Calculated properties

We ran PBEsol on r²SCAN+rVV10 geometries on (Sb, Li) co-doped anatase TiO2 (3 Sb_Ti + 1 Li_Ti in 16 f.u.) (relaxed to zero stress, lowest-energy configuration sampled, SG C2, axes as in ideal anatase, a ≤ b) (remark: not checked against measurements) and found that its mean Born effective charge Z*_aa of Ti is 5.81 e, its bb component of the Born effective charge tensor averaged over Ti sites is 5.81 e, its Born effective charge along c averaged over all Ti ions is 5.35 e, its mean Born effective charge Z*_aa of Sb is 5.98 e, its bb component of the Born effective charge tensor averaged over Sb sites is 5.98 e and its Born effective charge along c averaged over all Sb ions is 4.99 e.